First-principles data

* Ca7PbMo8O32 in I-4, No. 82: DFT-r2SCAN shear elastic modulus 38 GPa, Young's modulus 100 GPa
* NaAgBi in P-6m2, No. 187: r2SCAN+rVV10 shear elastic modulus 18 GPa, Young's modulus 47 GPa
* Pd8IrSe15 in P1, No. 1: r2SCAN+rVV10 shear elastic modulus 27 GPa, Young's modulus 74 GPa
* TaNiSi in Pnma, No. 62: DFT-r2SCAN shear elastic modulus 108 GPa, Young's modulus 282 GPa
* La3Ag8Al3 in C2/m, No. 12: DFT-r2SCAN shear elastic modulus 26 GPa, Young's modulus 70 GPa
* BiInO4 in Cmmm, No. 65: DFT-r2SCAN shear elastic modulus 65 GPa, Young's modulus 171 GPa
* ScNb4C4 in C2/m, No. 12: DFT-r2SCAN shear elastic modulus 148 GPa, Young's modulus 365 GPa
* In2GeSiSe6 in P31m, No. 157: r2SCAN+rVV10 shear elastic modulus 18 GPa, Young's modulus 46 GPa
* BaIn2Te2Se2 in F222, No. 22: r2SCAN+rVV10 shear elastic modulus 15 GPa, Young's modulus 38 GPa
* CaLa2Se4 in I-42d, No. 122: r2SCAN+rVV10 shear elastic modulus 33 GPa, Young's modulus 85 GPa
* KNaZnAs2O7 in P21/c, No. 14: DFT-r2SCAN shear elastic modulus 17 GPa, Young's modulus 44 GPa
* CsLiZnTe2 in I-4m2: r2SCAN+rVV10 shear elastic modulus 16 GPa, Young's modulus 40 GPa